DFT results

Q: What does B3LYP-D4/C-PCM with no outer waters give for [MoO(OH)2(H2O)3]⁺(aq) (distorted octahedral, S = 1/2)?
A: The Mo–oxo bond length is 1.681 Å, the Mo–OH distance is 1.912 Å, the shortest Mo–O(aqua) bond length is 2.181 Å and the longest Mo–OH2 bond length is 2.312 Å.